We ran MS2 on rock-salt YSb and found that its rigidity modulus μ of the isotropic aggregate is 37.0 GPa, its E_iso is 92.5 GPa, its orientation-averaged Poisson's ratio is 0.250, its elastic modulus C11 is 156 GPa, its elastic modulus C12 is 14.6 GPa and its elastic modulus C13 is 14.6 GPa.